Simulation summary

Crystal  Symmetry  Method  Remark  net magnetic moment μ [Bohr magnetons per atom]
BaPd2S4  P21/m  r2SCAN+rVV10  -  0.00
Ba2RhNbSe6  P-3m1  r2SCAN+rVV10  -  0.00
sodium chromium oxide NaCrO$_2$  Fd$\bar{3}$m, cubic  DFT-r2SCAN  -  0.00
LaPuOF$_5$  P$\bar{6}$m2, hexagonal  DFT-r2SCAN  the magnetic order is undecided  0.50
Gd-Au-In compound GdAu$_4$In$_3$  Im$\bar{3}$m, cubic  DFT-PBE  -  0.90
Sr$_2$NCl  R$\bar{3}$m, rhombohedral  DFT-PBE  -  0.00
Pb4HgS5  C2  r2SCAN+rVV10  -  0.00
tetragonal LaVO$_4$  -  DFT-PBE  -  0.00
Hf-Pt-Ga compound HfPtGa  P6$_3$mc, hexagonal  DFT-r2SCAN  -  0.00
Cs4ZnSbCl3  P4/nmm  r2SCAN+rVV10  -  0.00
rubidium iron bromide RbFeBr$_3$  Ibam, orthorhombic  DFT-r2SCAN  -  0.00
LaWN3  Cmcm  DFT-r2SCAN  -  0.00